Calculated properties

Ca1 Ge2 Pt4 (space group P42/mnm) by PBEsol (remark: without LO-TO splitting) -> maximum zone-center phonon frequency (no LO-TO splitting) 243 cm⁻¹
As1 Fe3 (space group Pm-3m) by r²SCAN+rVV10 (remark: doubtful; without LO-TO splitting) -> maximum zone-center phonon frequency (no LO-TO splitting) 284 cm⁻¹
CaMgCu (space group P21/c) by PET-MAD-S 1.6 (machine-learned potential) (remark: without LO-TO splitting) -> maximum zone-center phonon frequency (no LO-TO splitting) 234 cm⁻¹
Sb2 Sn1 Zn2 (space group I4cm) by PBEsol (remark: without LO-TO splitting) -> maximum zone-center phonon frequency (no LO-TO splitting) 203 cm⁻¹
Y2PdGe2 (space group P4/mbm) by PBEsol (remark: without LO-TO splitting) -> maximum zone-center phonon frequency (no LO-TO splitting) 238 cm⁻¹
Ni1 Pt1 Y1 (space group P-62m) by PBEsol (remark: without LO-TO splitting) -> maximum zone-center phonon frequency (no LO-TO splitting) 276 cm⁻¹
Al5 Co4 Pt1 (space group P4/mmm) by r2SCAN (remark: without LO-TO splitting) -> maximum zone-center phonon frequency (no LO-TO splitting) 423 cm⁻¹
Co5 Mo1 Ti6 (space group Immm) by r2SCAN (remark: doubtful; without LO-TO splitting) -> maximum zone-center phonon frequency (no LO-TO splitting) 320 cm⁻¹
Sr2ScZrO6 (space group P21/c) by PBEsol (remark: without LO-TO splitting) -> maximum zone-center phonon frequency (no LO-TO splitting) 729 cm⁻¹
LaCrF6 (space group Fm-3m) by PBEsol+U (remark: without LO-TO splitting) -> maximum zone-center phonon frequency (no LO-TO splitting) 628 cm⁻¹
Cl1 H1 K2 O1 (space group P21/m) by SevenNet-0 (machine-learned potential) (remark: without LO-TO splitting) -> maximum zone-center phonon frequency (no LO-TO splitting) 3685 cm⁻¹
As3 Cu1 Ge2 (space group Imm2) by PBEsol (remark: without LO-TO splitting) -> maximum zone-center phonon frequency (no LO-TO splitting) 272 cm⁻¹
Ni4 Pd4 Pt1 (space group I4/mmm) by PBEsol (remark: without LO-TO splitting) -> maximum zone-center phonon frequency (no LO-TO splitting) 234 cm⁻¹
Cu2 Ge1 S1 Te2 (space group Imm2) by PBEsol (remark: without LO-TO splitting) -> maximum zone-center phonon frequency (no LO-TO splitting) 303 cm⁻¹
Ga2 S1 Te1 (space group P63mc) by rVV10 (remark: without LO-TO splitting) -> maximum zone-center phonon frequency (no LO-TO splitting) 286 cm⁻¹
Co4AgAl5 (space group P4/mmm) by PBEsol (remark: without LO-TO splitting) -> maximum zone-center phonon frequency (no LO-TO splitting) 408 cm⁻¹
SrMgAu2Ga2 (space group P-3m1) by PBEsol (remark: without LO-TO splitting) -> maximum zone-center phonon frequency (no LO-TO splitting) 227 cm⁻¹
Mn1 Sc2 Si2 Ti1 (space group P-4m2) by PET-OMat-S (machine-learned potential) (remark: without LO-TO splitting) -> maximum zone-center phonon frequency (no LO-TO splitting) 368 cm⁻¹
Co1 Ti3 (space group Imm2) by SevenNet-0 (machine-learned potential) (remark: doubtful: it relaxed to a cell whose proportions differ from the given one's by over 8%; without LO-TO splitting) -> maximum zone-center phonon frequency (no LO-TO splitting) 207 cm⁻¹
Cs1 S1 Se2 V1 (space group P-1) by PBEsol (remark: without LO-TO splitting) -> maximum zone-center phonon frequency (no LO-TO splitting) 467 cm⁻¹
Al1 In1 Pd2 (space group P4/mmm) by PBEsol (remark: without LO-TO splitting) -> maximum zone-center phonon frequency (no LO-TO splitting) 286 cm⁻¹
Au4 Cu1 (space group I4/mmm) by MACE-MPA-0 (machine-learned potential) (remark: without LO-TO splitting) -> maximum zone-center phonon frequency (no LO-TO splitting) 179 cm⁻¹
Ba4PBiO (space group I4mm) by MACE-MPA-0 (machine-learned potential) (remark: without LO-TO splitting) -> maximum zone-center phonon frequency (no LO-TO splitting) 269 cm⁻¹
Ir1 Ta1 Zn2 (space group F-43m) by PBEsol (remark: without LO-TO splitting) -> maximum zone-center phonon frequency (no LO-TO splitting) 196 cm⁻¹
Si1 Zn1 Zr2 (space group Amm2) by PBEsol (remark: without LO-TO splitting) -> maximum zone-center phonon frequency (no LO-TO splitting) 363 cm⁻¹
Al1 Ru2 W1 (space group P4/mmm) by PET-OMat-S (machine-learned potential) (remark: without LO-TO splitting) -> maximum zone-center phonon frequency (no LO-TO splitting) 342 cm⁻¹
La5 Si1 Te4 (space group I4/m) by MACE-MPA-0 (machine-learned potential) (remark: without LO-TO splitting) -> maximum zone-center phonon frequency (no LO-TO splitting) 212 cm⁻¹
Fe2 Ge1 Mn1 N1 (space group I4/mcm) by MACE-MPA-0 (machine-learned potential) (remark: not the ground state; without LO-TO splitting) -> maximum zone-center phonon frequency (no LO-TO splitting) 408 cm⁻¹
Se4 Sn1 Ta2 (space group Imm2) by SevenNet-l3i5 (machine-learned potential) (remark: without LO-TO splitting) -> maximum zone-center phonon frequency (no LO-TO splitting) 240 cm⁻¹
B2 C8 Hg1 N8 (space group P-3m1) by rVV10 (remark: without LO-TO splitting) -> maximum zone-center phonon frequency (no LO-TO splitting) 2263 cm⁻¹
Ti4Nb3 (space group I4/mmm) by PBEsol (remark: without LO-TO splitting) -> maximum zone-center phonon frequency (no LO-TO splitting) 237 cm⁻¹
Mg2 O8 Si3 (space group C2/m) by SevenNet-l3i5 (machine-learned potential) (remark: without LO-TO splitting) -> maximum zone-center phonon frequency (no LO-TO splitting) 801 cm⁻¹